| compound | symmetry | case | method | remark | result |
|---|---|---|---|---|---|
| m-hafnium oxide | - | complex of N in an interstitial position and Hf-site Si, ground-state structure at each charge state q | HSE06 | not checked against measurements | ΔV_rel (q = +2, E_F = E_V) 5.9 Å3; charge-state +2 relaxation volume, Fermi level pinned to the conduction band edge 6.1 Å3 |
| 4H-silicon carbide | No. 186 | complex of a C vacancy and C-site N, ground-state structure at each charge state q | r2SCAN | not checked against measurements | ΔV_rel (q = -1, E_F = E_V) -1.4 Å3; charge-state -1 relaxation volume, Fermi level pinned to the conduction band edge -1.8 Å3; gradient of formation energy against tensile biaxial strain, (001) plane, charge -1, p-type limit (E_F at VBM) 256 meV/%; strain derivative of the defect formation energy for uniaxial stress along [100] (tensile strain positive), charge state -1, E_F at the VBM, minimum over defect orientations -63 meV/%; maximum strain derivative of the defect formation energy over orientations, uniaxial tension along [100], charge state -1, Fermi level at the VBM 185 meV/% |